DFT results

Within rev-vdW-DF2, Ta7NbC4 (Pm) is found to have an electronic DOS in a window of about ±0.4 eV centered on the Fermi energy of 0.282 states/eV per atom.

SrCaPd2Ga4Si2 (C2) was studied in HSEsol, where its electronic DOS in a window of about ±0.2 eV centered on the Fermi energy equals 0.223 states/eV per atom.

CdSbTe2Cl (C2/m) was studied in r2SCAN+D3(BJ)-ATM, where its formation energy equals -0.52 eV per atom.

Within AM05+SOC, ZrNi7 (P-6m2) is found to have an electronic DOS in a window of about ±0.2 eV centered on the Fermi energy of 1.542 states/eV per atom, a maximum site-projected spin moment of 0.302 μ_B and a maximum on-site orbital magnetic moment (absolute value) of 0.034 μ_B.

NiAs-type MgTe (P6_3/mmc) (-0.5% strain applied along the [1-100] axis) was studied in r2SCAN, where its hole conductivity effective mass (directional harmonic mean) equals 0.352 mₑ, its E_strained − E_unstrained equals 0.142 meV/atom and its σ_uniaxial (tensile > 0) equals -0.341 GPa.

AlGaTa2O8 (Cm) was studied in HSE06, where its theoretical smallest direct gap equals 6.101 eV.

Within PBEsol+DMFT, Pd2Ge3 (P6_3/mmc) is found to have a largest persistent d-electron local moment in the paramagnet of 0.000 μ_B, a maximum instantaneous local moment of a d shell of 0.781 μ_B and a quasiparticle mass enhancement 1/Z of 1.012.

CoCu3 (Cmcm) (90° magnetic spiral) was studied in HSE06, where its net magnetization equals 0.00 Bohr magnetons per atom.

CuAgAl2S3Te (Cm) was studied in HSE06 (remark: doubtful), where its hole conductivity effective mass (directional harmonic mean) equals 0.871 mₑ.

Within rev-vdW-DF2, Ca2Al2S5 (P-3m1) is found to have a hole conductivity effective mass (directional harmonic mean) of 0.730 mₑ, a Hill-averaged shear modulus G_H of 22.71 GPa, a Hill Young's modulus E_H of 57.92 GPa, an elastic constant C11 of 94.06 GPa and an elastic constant C12 of 36.52 GPa.

Sc2Rh4ZnAl (R-3m) was studied in LDA (remark: doubtful: it includes the strain energy of another functional's geometry), where its formation energy equals -0.94 eV per atom.

Al4P3Bi (I-42m) (at the lattice parameters of Ga4P3Bi) was studied in HSE06, where its theoretical smallest direct gap equals 1.642 eV.

SrCaAl2O5 (Cm) was studied in MGGAC, where its E_onset (α = 10 μm⁻¹) equals 5.927 eV, its reflectivity at 589 nm equals 7.749 %, its index of refraction n for 589 nm light equals 1.772, its absorption index k at 589 nm equals 0.000, its index of refraction n for 193 nm light equals 2.005 and its absorption index k at 193 nm equals 0.196.

Within PBEsol, CrPt2 (I4/mmm) is found to have a volume of 14.0 Å³ per atom.

Co8Ge (I4/mmm) was studied in PBEsol+DMFT, where its largest persistent d-electron local moment in the paramagnet equals 0.754 μ_B, its maximum instantaneous local moment of a d shell equals 1.594 μ_B and its quasiparticle mass enhancement 1/Z equals 2.227.

Within OFR2, Li2CdSiS2Se2 (Fmm2) is found to have a volume of 21.7 Å³ per atom.

Within PBEsol, Fe3CoPt2Ni2 (Pmmm) is found to have an electronic DOS in a window of about ±0.2 eV centered on the Fermi energy of 0.777 states/eV per atom, a spin polarization near the Fermi level of -40.51 % and a maximum site-projected spin moment of 2.792 μ_B.

Within PBEsol, In8AlGaP6Sb4 (C2) is found to have a formation energy of -0.14 eV per atom.

AlB2Sb3 (P6_3mc) was studied in r2SCAN, where its electronic DOS in a window of about ±0.4 eV centered on the Fermi energy equals 0.126 states/eV per atom.

BaNi2Si (P63/mmc) was studied in HSE06, where its theoretical VBM–CBM gap equals 0.00 eV.

Within r2SCAN, Pt4AuNi5 (P4/mmm) (no spin) is found to have a theoretical VBM–CBM gap of 0.00 eV.

Within r2SCAN, Co4SiGe (Pmn2_1) (at the lattice parameters of Ru4SiGe) is found to have a net magnetization of 0.90 Bohr magnetons per atom.

Within HSE06, Li8Se3SO16 (P2) is found to have a ρ of 2.898 g/cm3, an average distance from each atom to its closest neighbor of 1.697 angstrom, a lattice constant a of 6.161 angstrom, a b of 7.126 angstrom, a c-axis lattice parameter of 7.575 angstrom and a cell angle beta (conventional cell) of 90.86 deg.

Within HSE06, LuZnPO (R-3m) (-2.4% strain applied along the [0001] axis) is found to have a theoretical VBM–CBM gap of 2.03 eV.

Within HSE06, AlZn2SbO6 (R3) (on the lattice of ScZn2SbO6) (remark: doubtful) is found to have a hole conductivity effective mass (directional harmonic mean) of 3.054 mₑ.

Within PBEsol, RuFe3Al4 (P4/mmm) is found to have a transverse sound velocity v_t of the polycrystalline aggregate of 4.070 km/s and a θ_D from the mean sound velocity of 588.8 K.

V2MnPd9 (P4/mmm) was studied in PET-OMat-S (machine-learned potential), where its formation energy equals -0.26 eV per atom.

Measurements on SiC (P63mc) find a band gap of 3.3 eV (4H). 4H-SiC was studied in r2SCAN, where its theoretical VBM–CBM gap equals 2.61 eV.

Ni2ZnSn4 (R-3m) was studied in OFR2 (remark: doubtful: it includes the strain energy of another functional's geometry), where its formation energy equals -0.17 eV per atom.

IrCoNi2Al4 (Pmm2) was studied in PBEsol, where its theoretical VBM–CBM gap equals 0.00 eV.

Within r2SCAN, IrCo11 (P-62m) is found to have a volume of 11.0 Å³ per atom.

Within PBEsol, HfZrTiN2 (Cm) is found to have a volume of 13.0 Å³ per atom.